Computed values

Task: estimate the transition-state theory on HSE06-D3(BJ)//r2SCAN+rVV10 with a ωB97M-V cluster correction result for the etch step Br2(g) → Br (held as an anion, near the surface but with no covalent bond to it) + Br (on a further Si and its neighbour Si), with the surface's Si-Si parted (the first reaction of Br2 near the Si-Si dimer bond of (*Si)2(*SiH)SiBr) on Si(100)-2×1 with the dangling bond of every dimer atom saturated by one H (periodic slab with a lateral area of 1.18 nm²) (remark: r2SCAN+rVV10 missed its lab check on barriers; another bond may react more easily).
Answer: log10(r/s⁻¹) for barrier crossing per vacant site from the gas at 1 Torr and 25 °C -7.0, log10(r/s⁻¹) for barrier crossing per vacant site from the gas at 1 Torr and 250 °C -3.0, log10(r/s⁻¹) for barrier crossing per vacant site from the gas at 1 Torr and 600 °C -0.8, base-10 logarithm of the first-order rate constant in s⁻¹ for reaction of the adsorbed reactant at 25 °C -0.7, base-10 logarithm of the first-order rate constant in s⁻¹ for reaction of the adsorbed reactant at 250 °C 4.9 and base-10 logarithm of the first-order rate constant in s⁻¹ for reaction of the adsorbed reactant at 600 °C 7.9

Task: estimate the r2SCAN ΔSCF on r2SCAN+rVV10 geometries result for an Al atom (bonded to 3 Cl, and to 2 O of the surface) of intact adsorbed AlCl3 on bare monoclinic HfO2(001) (coverage 0.95 per nm²) (remark: its lab check passed, but had no case like this; the surface is metastable, as it has a lower form; its calibration, in a metal, may not carry over; at best metastable, as a reacted form is lower).
Answer: EB(Al 2p3/2) (adsorbate-free surface E_vac = 0, calibrated to one experimental line) 79.82 eV

Q: What does GGA-PBEsol give for the band of the Mo-O stretch of O bonded to Mo and Si (mixed with the Si-O stretch of O bonded to Mo and Si; one mode per cell) at the reacting site before the step O-MoCl4* + H2S → O-MoCl3(SH)* + HCl (earlier: MoCl5 binds at O-H and loses Cl as HCl) on α-cristobalite SiO2(101) surface with 4.9 single silanol groups per nm² (lateral cell size 1.6 nm²) (remark: such values missed their lab check in r2SCAN+rVV10)?
A: The harmonic vibrational wavenumber ν̃ is 950 cm-1.

Q: What does DD-RSH-CAM give for Mo on Ta's site in Aurivillius-phase SrBi2Ta2O9 (Cmc21)?
A: The zero-phonon line for hole capture in charge state 0 is 2.64 eV, the lattice relaxation energy for hole capture by the 0 charge state is 1.11 eV, the mean phonon energy Eph for capture of a hole by the 0 charge state is 86 meV, the lower-bound estimate of the Huang–Rhys parameter S for hole trapping in charge state 0 is 12.9, the classical barrier height Eb for nonradiative h⁺ capture at q = 0 is 0.53 eV and the luminescence peak if a centre of charge 0 captures a hole radiatively is 1.53 eV.

Q: What does GGA-PBEsol give for a random distribution of Ta on the Ir sublattice of iridium (Ir) (Fm-3m) (12.0 for every 100 atomic sites of the perfect crystal)?
A: The N(EF) is 0.80 states/(eV atom).

Q: What does r2SCAN+rVV10 on rescaled r2SCAN geometries give for one H atom captured by the Si monovacancy in cobalt monosilicide (CoSi) (P2_13) (H at a site neighboring 3 Co) (remark: not checked against measurements)?
A: The binding energy Eb between the vacancy and the H interstitial (zero-point vibrations omitted, positive if binding is favourable) is 1.41 eV and the H–vacancy binding energy (relative to interstitial H, positive for attraction, with r2SCAN ZPE correction) is 1.43 eV.

Task: estimate the r²SCAN result for an O atom (bonded to 3 In and 1 Zn; 3.99 Å from the defect) at interstitial H (charge -1; as H on metal; nearest metals In at 1.9 Å, In at 2.0 Å, In at 2.6 Å, In at 3.2 Å and In at 3.5 Å) in amorphous indium zinc oxide with an atomic In:Zn ratio of 1:1 (remark: not checked against measurements; a learned potential made the glass; usually not the lowest form at this charge; without the cell's charged background, about 0.2 eV higher per unit of positive charge; with the core hole its sign may differ).
Answer: ΔEB(O 1s, initial state) with respect to the pristine-film O average -0.18 eV and initial-state oxygen 1s core-electron binding energy minus that of the same atom without the defect -0.09 eV

Q: What does rev-vdW-DF2 give for CH3OH adsorbed on Rh(111) precovered with 9.9 F per nm² (1.01 nm² cell)?
A: The net atoms-in-molecules (AIM) charge of the adsorbate is 0.25 e, the change in surface work function after adsorption is -0.80 eV and the highest-frequency harmonic mode of the adsorbate is 3097 cm-1.